Computed values

At the r2SCAN+rVV10 level, a Cl atom (bonded to 4 Ta of the surface; one of 2 alike) of the adsorbed product of the step TiCl3* → TiCl2* + Cl* (earlier: TiCl4 dissociates at its bond to Cl) on bare (110)-oriented tantalum surface (adsorbate coverage of 0.81 per nm²) (remark: may be in another magnetic state; the product may have lower forms) shows a shortest bond length Cl-Ta (to the surface) of 2.53 Å, a longest bond length Cl-Ta (to the surface) of 3.09 Å and a height above the adsorbate-free surface's top heavy atom of 1.9 Å.